Simulation summary

compound & symmetry & system & theory & γ$_{surf}$ [J/m^2] \\
\hline
D022 vanadium trialuminide (100) surface & I4/mmm & slab thickness = 7.5 Å & PET-OMat-S (machine-learned potential) & 1.8 \\